Calculated properties

compound  system  theory  remark  net Ni GPC at 300 °C [atoms/nm²]  net Si GPC at 300 °C [atoms/nm²]
NiSi2 thermal ALD (substrate: Si-terminated NiSi2(111), first pulse: Ni(tmeda)Cl2, second pulse: SiH3CH3)  doses: 10 Pa for 2 s then 100 Pa for 10 s, with 5 s purges, tmeda: tetramethylethylenediamine  a mean-field microkinetic model on optB88-vdW//rev-vdW-DF2 (worse than guessing on published processes)  this model missed its lab check; growth from the precursor alone may be false; the model has no sink for the precursor's carbon, so any that stays limits growth; some by-products' volatility is assumed; saturation is unsure, as dense layers rebuild the surface; self-limited growth, off the film's composition, with solid C favoured  3.1  1.5